First-principles data

Q: What does r²SCAN give for W₂C (tungsten carbide) (#60)?
A: The mean linear thermal expansivity at 1000 K is 6.2 10⁻⁶/K and the mean linear thermal expansivity at 1300 K is 6.3 10⁻⁶/K.

Q: What does r2SCAN with spin–orbit coupling give for holes in Ba4Nb2O9 (P-3m1)?
A: The maximum S²σ/τ at 300 K is 16 ×10¹⁰ W/(m K² s), the maximum S²σ/τ at 600 K is 28 ×10¹⁰ W/(m K² s) and the maximum S²σ/τ at 900 K is 33 ×10¹⁰ W/(m K² s).

Task: estimate the r2SCAN+U result for MnSn₂O₆ (manganese tin oxide) (#136) (at 300 K).
Answer: a-axis phonon thermal conductivity κph 28 W m⁻¹ K⁻¹, phonon thermal conductivity along b 28 W m⁻¹ K⁻¹ and κph ∥ c 33 W m⁻¹ K⁻¹

Q: What does r2SCAN and HSE06 give for melanothallite (Cl₂Cu₂O)?
A: The static dielectric constant is 6.

Q: What does HSE06 with spin–orbit coupling give for electrons as charge carriers in MgCd₇Te₈ (magnesium cadmium telluride) (#216)?
A: The thermoelectric power (TEP) at 300 K with doping of 1e+18 per cubic centimetre is -218 uV/K and the thermoelectric power (TEP) at 300 K with doping of 1e+19 per cubic centimetre is -73 uV/K.

Q: What does r²SCAN give for chalcocyanite (CuO₄S) (at 600 K)?
A: The lattice thermal conductivity is 1.5 W m⁻¹ K⁻¹, the lattice thermal conductivity κ_pure of isotopically pure material is 1.5 W m⁻¹ K⁻¹, the phonon thermal conductivity κph in grains of size 100 nm is 1.4 W m⁻¹ K⁻¹, the thermal diffusivity α (lattice only) is 0.47 mm²/s, the isochoric volumetric heat capacity is 3.14 MJ/(m³ K) and the heat-capacity-weighted phonon–phonon linewidth in per cent of frequency is 7.0.

Task: estimate the r2SCAN+U result for Sc2AlCrO6 (R3).
Answer: calculated Eg (nonpolar reference) 3.75 eV

Q: What does r2SCAN+rVV10 and r2SCAN give for O₇STe₂ (#31) (remark: signs depend on the cell's orientation)?
A: The piezoelectric constant e15 is 0.70 C/m2, the piezoelectric constant e24 is -0.45 C/m2, the piezoelectric constant e31 is -0.44 C/m2, the piezoelectric constant e32 is -0.78 C/m2 and the piezoelectric constant e33 is -1.36 C/m2.

Q: What does r²SCAN give for Ba₂La₂O₁₂W₂Zn (#148)?
A: The relative change in cell parameter a (%) for a relative volume change of 1% is 0.26 and the percent change in lattice parameter c per 1% change in volume is 0.48.

Task: estimate the r²SCAN result for Na₄TiO₄ (sodium titanium oxide) (#2) (at 300 K).
Answer: median phonon MFP for thermal transport 20 nm, median heat-carrier speed 3.2 km/s and median lifetime of heat-carrying phonons 5.7 ps

Task: estimate the r²SCAN result for Li₂TaNbO₄ (lithium tantalum niobium oxide) (#187).
Answer: ω_max 731 1/cm, ωLO,max at Γ 731 1/cm, average phonon frequency 384 1/cm, Debye temperature ΘD based on the mean phonon frequency ⟨ω⟩ 736 K, width of the widest forbidden frequency range between phonon bands 0 1/cm and energy of zero-point lattice vibrations 71.4 meV atom⁻¹

Task: estimate the r2SCAN with spin–orbit coupling result for YTe2 (P4/nmm) (remark: The undoped crystal's own electrons and holes change the coefficient by 10 μV/K or more up to 10²⁰ per cm³ at 300 K, up to 10²¹ at 600 K and up to 10²¹ at 900 K, and the second set's often at heavier doping and lower temperature too. Those values hang on the overlap, and on giving electrons and holes the same relaxation time. r2SCAN can close a real gap).
Answer: thermoelectric power of the undoped crystal at 300 K with density-of-states scattering 6 uV/K, thermoelectric power of the undoped crystal at 600 K with density-of-states scattering 10 uV/K and thermoelectric power of the undoped crystal at 900 K with density-of-states scattering 12 uV/K

Q: What does r2SCAN+U give for B₃LaNiO₇ (#67) (remark: without LO-TO splitting)?
A: The highest phonon wavenumber at q = 0 (without LO–TO splitting) is 1170 1/cm.

Q: What does HSE06 with spin–orbit coupling give for holes in the valence band of AsO₅ScSr (#15)?
A: The thermoelectric power (TEP) at 600 K with doping of 1e+18 per cubic centimetre is 763 uV/K, the thermoelectric power (TEP) at 600 K with doping of 1e+19 per cubic centimetre is 565 uV/K, the thermoelectric power (TEP) at 600 K with doping of 1e+20 per cubic centimetre is 366 uV/K and the thermoelectric power (TEP) at 600 K with doping of 1e+21 per cubic centimetre is 166 uV/K.

Task: estimate the r2SCAN with spin–orbit coupling result for electrons as charge carriers in rock salt PTb (remark: The undoped crystal's own electrons and holes change the coefficient by 10 μV/K or more up to 10²⁰ per cm³ at 300 K, up to 10²⁰ at 600 K and up to 10²¹ at 900 K, and the second set's often at heavier doping and lower temperature too. Those values hang on the overlap, and on giving electrons and holes the same relaxation time. r2SCAN can close a real gap. In the DFT code and without spin-orbit coupling, HSE06 gives these bands no gap).
Answer: thermoelectric power (TEP) at 900 K with doping of 1e+18 per cubic centimetre -12 uV/K, thermoelectric power (TEP) at 900 K with doping of 1e+19 per cubic centimetre -12 uV/K, thermoelectric power (TEP) at 900 K with doping of 1e+20 per cubic centimetre -16 uV/K and thermoelectric power (TEP) at 900 K with doping of 1e+21 per cubic centimetre -39 uV/K

Task: estimate the r2SCAN+rVV10 result for MgCd₃Te₄ (magnesium cadmium telluride) (#121).
Answer: mean onsite force constant of the magnesium atoms 81 N/m, mean onsite force constant of the cadmium atoms 76 N/m and mean onsite force constant of the tellurium atoms 103 N/m

Q: What does r²SCAN give for YAlO3 (Pnma)?
A: The vibrational Helmholtz energy A_vib at 50 K is 75 meV atom⁻¹, the vibrational Helmholtz energy A_vib at 100 K is 75 meV atom⁻¹, the vibrational Helmholtz energy A_vib at 200 K is 69 meV atom⁻¹, the vibrational Helmholtz energy A_vib at 298 K is 56 meV atom⁻¹, the vibrational Helmholtz energy A_vib at 600 K is -16 meV atom⁻¹ and the vibrational Helmholtz energy A_vib at 1000 K is -166 meV atom⁻¹.

Q: What does r2SCAN with spin–orbit coupling give for electrons as charge carriers in vacancy-ordered double perovskite Cs₂I₆Pd (remark: The undoped crystal's own electrons and holes change the coefficient by 10 μV/K or more up to 10¹⁹ per cm³ at 300 K, up to 10²⁰ at 600 K and up to 10²⁰ at 900 K, and the second set's often at heavier doping and lower temperature too. Those values hang on the gap, and on giving electrons and holes the same relaxation time. r2SCAN usually makes a gap too narrow. HSE06 gives these bands a gap of 0.40 eV)?
A: The thermoelectric power (TEP) at 900 K with doping of 1e+18 per cubic centimetre is -57 uV/K, the thermoelectric power (TEP) at 900 K with doping of 1e+19 per cubic centimetre is -59 uV/K, the thermoelectric power (TEP) at 900 K with doping of 1e+20 per cubic centimetre is -83 uV/K and the thermoelectric power (TEP) at 900 K with doping of 1e+21 per cubic centimetre is -60 uV/K.

Q: What does HSE06 with spin–orbit coupling give for MgIn₂Se₄ (magnesium indium selenide) (#166)?
A: The 900 K conductivity-to-relaxation-time ratio (undoped) is 0.0050 ×10¹⁸ per Ω m s.

Task: estimate the r²SCAN result for C₄Mg₃O₁₂Sr (#155).
Answer: calculated VBM–CBM gap 5.6 eV

Q: What does r²SCAN give for pyrite-type N₂Si (remark: without LO-TO splitting)?
A: The highest phonon wavenumber at q = 0 (without LO–TO splitting) is 1019 1/cm.

Q: What does r2SCAN+U give for MgCoSnO₄ (magnesium cobalt tin oxide) (#74) (at 600 K)?
A: The phonon frequency below which 50% of the heat is carried is 64 1/cm and the phonon frequency below which 90% of the heat is carried is 162 1/cm.

Q: What does r2SCAN with spin–orbit coupling give for holes in the valence band of cubic perovskite CaH₃Rb?
A: The thermoelectric power (TEP) at 900 K with doping of 1e+18 per cubic centimetre is 887 uV/K, the thermoelectric power (TEP) at 900 K with doping of 1e+19 per cubic centimetre is 689 uV/K, the thermoelectric power (TEP) at 900 K with doping of 1e+20 per cubic centimetre is 490 uV/K and the thermoelectric power (TEP) at 900 K with doping of 1e+21 per cubic centimetre is 293 uV/K.

Task: estimate the r²SCAN result for intermetallic TbRhSn (#189).
Answer: a-axis resistivity at 300 K 85 μΩ·cm and ρ (I ∥ c) at 300 K 49 μΩ·cm

Task: estimate the r²SCAN result for LiAsSe2 (Cc).
Answer: vibrational Helmholtz energy A_vib at 50 K 27 meV atom⁻¹, vibrational Helmholtz energy A_vib at 100 K 22 meV atom⁻¹, vibrational Helmholtz energy A_vib at 200 K 0.0 meV atom⁻¹, vibrational Helmholtz energy A_vib at 298 K -34 meV atom⁻¹, vibrational Helmholtz energy A_vib at 600 K -179 meV atom⁻¹ and vibrational Helmholtz energy A_vib at 1000 K -432 meV atom⁻¹

Task: estimate the r²SCAN result for La3O4Br (Cmcm).
Answer: mean onsite force constant of the lanthanum atoms 206 N/m, mean onsite force constant of the oxygen atoms 125 N/m and mean onsite force constant of the bromine atoms 34 N/m

Task: estimate the HSE06 with spin–orbit coupling result for holes in SiO2 (Cmc21) (remark: The holes are so heavy that they may hop rather than move in bands, which the calculation assumes).
Answer: thermoelectric power (TEP) at 600 K with doping of 1e+18 per cubic centimetre 767 uV/K, thermoelectric power (TEP) at 600 K with doping of 1e+19 per cubic centimetre 568 uV/K, thermoelectric power (TEP) at 600 K with doping of 1e+20 per cubic centimetre 370 uV/K and thermoelectric power (TEP) at 600 K with doping of 1e+21 per cubic centimetre 174 uV/K

Q: What does r2SCAN with spin–orbit coupling give for holes in the valence band of As₂CuSb (#122) (remark: The undoped crystal's own electrons and holes change the coefficient by 10 μV/K or more up to 10²⁰ per cm³ at 300 K, up to 10²⁰ at 600 K and up to 10²¹ at 900 K, and the second set's often at heavier doping and lower temperature too. Those values hang on the overlap, and on giving electrons and holes the same relaxation time. r2SCAN can close a real gap. HSE06 gives these bands no gap)?
A: The maximum S²σ/τ at 300 K is 7.4 ×10¹⁰ W/(m K² s), the maximum S²σ/τ at 600 K is 25 ×10¹⁰ W/(m K² s) and the maximum S²σ/τ at 900 K is 43 ×10¹⁰ W/(m K² s).

Task: estimate the r²SCAN result for LaY15O24 (C2).
Answer: C11 235 GPa, C12 110 GPa, C13 91.3 GPa, C22 218 GPa, C23 113 GPa and C33 238 GPa

Task: estimate the r²SCAN result for BaCuO₇P₂ (#2).
Answer: magnetic moment per atom 0.0 μB/atom

Task: estimate the r²SCAN result for Ba₅N₆Si₂ (#19).
Answer: highest longitudinal piezoelectric constant e 0.31 C/m2, maximum longitudinal piezoelectric coefficient d33* 6.7 pC/N, maximum shear piezoelectric coefficient d 22.7 pC/N, abs(dh) 0.0 pC/N, maximum longitudinal piezoelectric voltage coefficient 36.1 mV m/N and largest electromechanical coupling k_t² 0.6 %

Q: What does HSE06 with spin–orbit coupling give for electrons as charge carriers in YSc₃S₆ (yttrium scandium sulfide) (#11)?
A: The thermoelectric power (TEP) at 600 K with doping of 1e+18 per cubic centimetre is -556 uV/K, the thermoelectric power (TEP) at 600 K with doping of 1e+19 per cubic centimetre is -359 uV/K, the thermoelectric power (TEP) at 600 K with doping of 1e+20 per cubic centimetre is -171 uV/K and the thermoelectric power (TEP) at 600 K with doping of 1e+21 per cubic centimetre is -35 uV/K.